At the r2SCAN level, Ba$_3$O$_2$F in Immm, No. 71 shows an absorption cross section per unit volume of a small sphere in water from 400 to 700 nm of 4.9 μm²/μm³ and an absorption cross section per unit volume of a small sphere in water from 700 to 1350 nm of 56 μm²/μm³.
According to r2SCAN, Sr$_2$MgCu in Amm2, No. 38 has an absorption cross section per unit volume of a small sphere in water from 400 to 700 nm of 52 μm²/μm³ and an absorption cross section per unit volume of a small sphere in water from 700 to 1350 nm of 5.2 μm²/μm³.
According to r2SCAN, LaAg2Sn2 in P21/m has an absorption cross section per unit volume of a small sphere in water from 400 to 700 nm of 16 μm²/μm³ and an absorption cross section per unit volume of a small sphere in water from 700 to 1350 nm of 5.8 μm²/μm³.
At the r2SCAN level, MgIn$_2$As$_2$ in P6$_3$/mmc, No. 194 shows an absorption cross section per unit volume of a small sphere in water from 400 to 700 nm of 5.2 μm²/μm³ and an absorption cross section per unit volume of a small sphere in water from 700 to 1350 nm of 0.63 μm²/μm³.
According to r2SCAN, Nd$_2$Zn$_3$Ge$_6$ in Cmcm, No. 63 has an absorption cross section per unit volume of a small sphere in water from 400 to 700 nm of 9.0 μm²/μm³ and an absorption cross section per unit volume of a small sphere in water from 700 to 1350 nm of 3.5 μm²/μm³.
According to r2SCAN+rVV10, BiScSe in P4/nmm, No. 129 has an absorption cross section per unit volume of a small sphere in water from 400 to 700 nm of 24 μm²/μm³ and an absorption cross section per unit volume of a small sphere in water from 700 to 1350 nm of 6.2 μm²/μm³.
At the r2SCAN level, LaAgZnGe$_2$ in I$\bar{4}$m2, No. 119 shows an absorption cross section per unit volume of a small sphere in water from 400 to 700 nm of 12 μm²/μm³ and an absorption cross section per unit volume of a small sphere in water from 700 to 1350 nm of 6.2 μm²/μm³.
According to r2SCAN+rVV10, La$_6$SiAs$_2$Te$_3$ in C2/m, No. 12 has an absorption cross section per unit volume of a small sphere in water from 400 to 700 nm of 10 μm²/μm³ and an absorption cross section per unit volume of a small sphere in water from 700 to 1350 nm of 9.2 μm²/μm³.
At the r2SCAN level, La$_5$Pd$_5$Pt$_2$ in C2/m, No. 12 shows an absorption cross section per unit volume of a small sphere in water from 400 to 700 nm of 16 μm²/μm³ and an absorption cross section per unit volume of a small sphere in water from 700 to 1350 nm of 6.6 μm²/μm³.
At the r2SCAN level, CaYAg$_6$ in C2/m, No. 12 shows an absorption cross section per unit volume of a small sphere in water from 400 to 700 nm of 34 μm²/μm³ and an absorption cross section per unit volume of a small sphere in water from 700 to 1350 nm of 4.8 μm²/μm³.
According to r2SCAN, ZrRuIn$_5$ in P4/mmm, No. 123 has an absorption cross section per unit volume of a small sphere in water from 400 to 700 nm of 13 μm²/μm³ and an absorption cross section per unit volume of a small sphere in water from 700 to 1350 nm of 6.8 μm²/μm³.
According to r2SCAN+rVV10, BaCaAu$_4$Bi$_2$ in R$\bar{3}$m, No. 166 has an absorption cross section per unit volume of a small sphere in water from 400 to 700 nm of 23 μm²/μm³ and an absorption cross section per unit volume of a small sphere in water from 700 to 1350 nm of 4.7 μm²/μm³.
According to r2SCAN, La12InSi6 in Im-3 has an absorption cross section per unit volume of a small sphere in water from 400 to 700 nm of 19 μm²/μm³ and an absorption cross section per unit volume of a small sphere in water from 700 to 1350 nm of 4.7 μm²/μm³.
According to r2SCAN, Zr2Zn2Sn in Cmmm has an absorption cross section per unit volume of a small sphere in water from 400 to 700 nm of 13 μm²/μm³ and an absorption cross section per unit volume of a small sphere in water from 700 to 1350 nm of 4.3 μm²/μm³.
At the r2SCAN level, LaAgAu in Pmma, No. 51 shows an absorption cross section per unit volume of a small sphere in water from 400 to 700 nm of 34 μm²/μm³ and an absorption cross section per unit volume of a small sphere in water from 700 to 1350 nm of 4.3 μm²/μm³.
At the r2SCAN level, Sr$_3$Al$_8$ in Immm, No. 71 shows an absorption cross section per unit volume of a small sphere in water from 400 to 700 nm of 14 μm²/μm³ and an absorption cross section per unit volume of a small sphere in water from 700 to 1350 nm of 5.9 μm²/μm³.
At the r2SCAN level, Zr$_4$GaGe in P4/mcc, No. 124 shows an absorption cross section per unit volume of a small sphere in water from 400 to 700 nm of 16 μm²/μm³ and an absorption cross section per unit volume of a small sphere in water from 700 to 1350 nm of 6.1 μm²/μm³.
According to r2SCAN, La$_2$PdZn$_4$Ga$_3$ in P$\bar{4}$m2, No. 115 has an absorption cross section per unit volume of a small sphere in water from 400 to 700 nm of 17 μm²/μm³ and an absorption cross section per unit volume of a small sphere in water from 700 to 1350 nm of 4.9 μm²/μm³.
At the r2SCAN level, Ag$_4$As in I4/m, No. 87 shows an absorption cross section per unit volume of a small sphere in water from 400 to 700 nm of 18 μm²/μm³ and an absorption cross section per unit volume of a small sphere in water from 700 to 1350 nm of 4.7 μm²/μm³.
According to r2SCAN, Ba2AuZn2 in C2/m has an absorption cross section per unit volume of a small sphere in water from 400 to 700 nm of 38 μm²/μm³ and an absorption cross section per unit volume of a small sphere in water from 700 to 1350 nm of 5.6 μm²/μm³.
At the r2SCAN level, Mg$_2$Ni$_2$In$_3$ in C2/m, No. 12 shows an absorption cross section per unit volume of a small sphere in water from 400 to 700 nm of 14 μm²/μm³ and an absorption cross section per unit volume of a small sphere in water from 700 to 1350 nm of 4.9 μm²/μm³.
At the r2SCAN level, ordered VW$_{0.75}$Mo$_{0.25}$ in Pmmm, No. 47 shows an absorption cross section per unit volume of a small sphere in water from 400 to 700 nm of 11 μm²/μm³ and an absorption cross section per unit volume of a small sphere in water from 700 to 1350 nm of 4.6 μm²/μm³.
At the r2SCAN level, Ni$_3$VS$_4$ in P$\bar{4}$3m, No. 215 shows an absorption cross section per unit volume of a small sphere in water from 400 to 700 nm of 15 μm²/μm³ and an absorption cross section per unit volume of a small sphere in water from 700 to 1350 nm of 7.7 μm²/μm³.
According to r2SCAN, Sc$_2$Ni$_9$Al in P4/mmm, No. 123 has an absorption cross section per unit volume of a small sphere in water from 400 to 700 nm of 13 μm²/μm³ and an absorption cross section per unit volume of a small sphere in water from 700 to 1350 nm of 3.4 μm²/μm³.
At the r2SCAN level, PtZnSn in Pnma, No. 62 shows an absorption cross section per unit volume of a small sphere in water from 400 to 700 nm of 28 μm²/μm³ and an absorption cross section per unit volume of a small sphere in water from 700 to 1350 nm of 2.4 μm²/μm³.
At the r2SCAN level, SrAg$_3$Al$_3$ in P2$_1$/m, No. 11 shows an absorption cross section per unit volume of a small sphere in water from 400 to 700 nm of 14 μm²/μm³ and an absorption cross section per unit volume of a small sphere in water from 700 to 1350 nm of 4.2 μm²/μm³.
According to r2SCAN, Heusler Cu$_2$ZrIn has an absorption cross section per unit volume of a small sphere in water from 400 to 700 nm of 14 μm²/μm³ and an absorption cross section per unit volume of a small sphere in water from 700 to 1350 nm of 7.2 μm²/μm³.
According to r2SCAN+rVV10, BaYS$_2$ in R3m, No. 160 has an absorption cross section per unit volume of a small sphere in water from 400 to 700 nm of 14 μm²/μm³ and an absorption cross section per unit volume of a small sphere in water from 700 to 1350 nm of 28 μm²/μm³.
At the r2SCAN level, Sr$_2$Rh$_3$PdSb$_4$ in P$\bar{4}$m2, No. 115 shows an absorption cross section per unit volume of a small sphere in water from 400 to 700 nm of 31 μm²/μm³ and an absorption cross section per unit volume of a small sphere in water from 700 to 1350 nm of 7.1 μm²/μm³.
According to r2SCAN, La$_2$RuAg in P2/m, No. 10 has an absorption cross section per unit volume of a small sphere in water from 400 to 700 nm of 14 μm²/μm³ and an absorption cross section per unit volume of a small sphere in water from 700 to 1350 nm of 4.2 μm²/μm³.
According to r2SCAN, Y3Ga4Al7 in C2/m has an absorption cross section per unit volume of a small sphere in water from 400 to 700 nm of 10 μm²/μm³ and an absorption cross section per unit volume of a small sphere in water from 700 to 1350 nm of 3.4 μm²/μm³.
At the r2SCAN level, Y$_2$MgRuC in P4/mmm, No. 123 shows an absorption cross section per unit volume of a small sphere in water from 400 to 700 nm of 17 μm²/μm³ and an absorption cross section per unit volume of a small sphere in water from 700 to 1350 nm of 4.8 μm²/μm³.